## In-Ga-O in the amorphous phase (In:Ga at. ratio 1:2), O atom (neighbours Ga at 1.83 Å (which has 3 O), Ga at 1.85 Å (4 O), Ga at 2.19 Å (4 O); 1.78 Å from the defect) at an O vacancy holding one H (charge 0; as H on metal; the missing O was bonded to 3 Ga; nearest metals Ga at 1.6 Å, Ga at 2.2 Å, Ga at 2.6 Å, Ga at 2.8 Å and Ga at 3.1 Å)
HSE06 on r²SCAN geometries results
remark: not checked against measurements; a learned potential made the glass; this form is never the stable one in HSE06
isotropic ¹⁷O hyperfine coupling: -48.4 MHz
principal ¹⁷O hyperfine value (smallest in size): -31.6 MHz
principal ¹⁷O hyperfine value (middle in size): -32.7 MHz
principal ¹⁷O hyperfine value (largest in size): -81.0 MHz

## Ga-Zn-O in the amorphous phase (Ga:Zn at. ratio 5:1), O atom (neighbours Ga at 1.84 Å (which has 5 O), Ga at 1.85 Å (3 O), Zn at 2.04 Å (5 O); 3.39 Å from the defect) at an O vacancy with two H 2.3 and 2.4 Å away (charge +1; as H2; the missing O was bonded to 3 Ga; the metals nearest to the vacant site are Ga at 1.7 Å, Ga at 2.6 Å, Ga at 2.8 Å, Ga at 2.9 Å and Ga at 3.4 Å)
LAK on r²SCAN geometries results
remark: not checked against measurements; a learned potential made the glass; this form is never the stable one in HSE06
isotropic ¹⁷O hyperfine coupling: -66.5 MHz
principal ¹⁷O hyperfine value (smallest in size): -53.3 MHz
principal ¹⁷O hyperfine value (middle in size): -53.5 MHz
principal ¹⁷O hyperfine value (largest in size): -92.8 MHz

## amorphous In-Ga-Zn oxide (In:Ga:Zn = 2:3:1), O atom (neighbours Ga at 1.85 Å (which has 3 O), Ga at 1.92 Å (5 O), In at 2.30 Å (5 O); 2.5 Å from the defect) at an O vacancy with one H 2.3 Å away (charge 0; as H on metal; the missing O was bonded to 2 In and 1 Ga; the metals nearest to the vacant site are Ga at 1.7 Å, In at 1.8 Å, In at 2.5 Å, Ga at 2.9 Å and Zn at 3.1 Å)
LAK on r²SCAN geometries results
remark: not checked against measurements; a learned potential made the glass; this form is never the stable one in HSE06
isotropic ¹⁷O hyperfine coupling: -41.5 MHz
principal ¹⁷O hyperfine value (smallest in size): -34.8 MHz
principal ¹⁷O hyperfine value (middle in size): -34.9 MHz
principal ¹⁷O hyperfine value (largest in size): -54.8 MHz

## In-Ga-O in the amorphous phase (In:Ga at. ratio 1:5), O atom (neighbours Ga at 1.82 Å (which has 3 O), Ga at 1.87 Å (4 O), Ga at 1.91 Å (5 O); 3.06 Å from the defect) at an O vacancy holding one H (charge 0; as H on metal; the missing O was bonded to 1 In and 2 Ga; nearest metals Ga at 1.8 Å, Ga at 2.2 Å, In at 2.2 Å, Ga at 2.9 Å and Ga at 3.3 Å)
LAK on r²SCAN geometries results
remark: not checked against measurements; a learned potential made the glass; it may ionize in a larger cell; this form is never the stable one in HSE06
isotropic ¹⁷O hyperfine coupling: -58.5 MHz
principal ¹⁷O hyperfine value (smallest in size): -50.8 MHz
principal ¹⁷O hyperfine value (middle in size): -51.1 MHz
principal ¹⁷O hyperfine value (largest in size): -73.6 MHz

## amorphous In-Ga-Zn-O (In:Ga:Zn = 1:1:2), O atom (neighbours Ga at 1.82 Å (which has 3 O), Zn at 1.96 Å (4 O), In at 2.02 Å (4 O); 2.8 Å from the defect) at an O vacancy with one H 2.2 Å away (charge 0; as H on metal; the missing O was bonded to 2 Ga and 1 Zn; the metals nearest to the vacant site are Ga at 1.9 Å, Zn at 2.5 Å, Ga at 2.7 Å, Zn at 3.1 Å and Zn at 3.2 Å)
r2SCAN results
remark: not checked against measurements; a learned potential made the glass; this form is never the stable one in HSE06
isotropic ¹⁷O hyperfine coupling: -44.1 MHz
principal ¹⁷O hyperfine value (smallest in size): -33.6 MHz
principal ¹⁷O hyperfine value (middle in size): -34.3 MHz
principal ¹⁷O hyperfine value (largest in size): -64.5 MHz

## amorphous In-Ga-Zn oxide (In:Ga:Zn = 1:4:1), O atom (neighbours Ga at 1.83 Å (which has 4 O), Zn at 1.98 Å (5 O), In at 2.12 Å (5 O); 3.23 Å from the defect) at an O vacancy holding one H (charge 0; as H on metal; the missing O was bonded to 1 In, 1 Ga and 1 Zn; nearest metals In at 1.9 Å, Ga at 1.9 Å, Zn at 2.3 Å, Ga at 3.5 Å and Ga at 3.7 Å)
r2SCAN results
remark: not checked against measurements; a learned potential made the glass; it may ionize in a larger cell; this form is never the stable one in HSE06
isotropic ¹⁷O hyperfine coupling: -62.9 MHz
principal ¹⁷O hyperfine value (smallest in size): -56.2 MHz
principal ¹⁷O hyperfine value (middle in size): -56.5 MHz
principal ¹⁷O hyperfine value (largest in size): -76.0 MHz

## amorphous In-Ga-Zn-O (In:Ga:Zn = 2:1:1), O atom (neighbours Ga at 1.92 Å (which has 5 O), In at 2.06 Å (4 O), Zn at 2.07 Å (4 O), Zn at 2.08 Å (4 O); 3.68 Å from the defect) at an O vacancy holding one H (charge 0; as H on metal; the missing O was bonded to 3 In and 1 Zn; nearest metals In at 2.0 Å, In at 2.1 Å, In at 2.4 Å, Zn at 2.5 Å and Zn at 3.5 Å)
LAK on r²SCAN geometries results
remark: not checked against measurements; a learned potential made the glass; it may ionize in a larger cell; this form is never the stable one in HSE06
isotropic ¹⁷O hyperfine coupling: -47.6 MHz
principal ¹⁷O hyperfine value (smallest in size): -37.9 MHz
principal ¹⁷O hyperfine value (middle in size): -38.2 MHz
principal ¹⁷O hyperfine value (largest in size): -66.7 MHz

## InGaZnO4 quenched into the amorphous state at 270 K ps⁻¹, O atom (neighbours Ga at 1.82 Å (which has 4 O), In at 2.12 Å (4 O), In at 2.18 Å (6 O), In at 2.47 Å (5 O); 3.09 Å from the defect) at an O vacancy holding one H (charge 0; as H on metal; the missing O was bonded to 2 In, 1 Ga and 1 Zn; nearest metals In at 2.1 Å, Zn at 2.2 Å, In at 2.3 Å, Ga at 3.2 Å and Ga at 3.4 Å)
HSE06 on r²SCAN geometries results
remark: not checked against measurements; a learned potential made the glass; it may ionize in a larger cell; this form is never the stable one in HSE06
isotropic ¹⁷O hyperfine coupling: -88.0 MHz
principal ¹⁷O hyperfine value (smallest in size): -79.0 MHz
principal ¹⁷O hyperfine value (middle in size): -79.0 MHz
principal ¹⁷O hyperfine value (largest in size): -107 MHz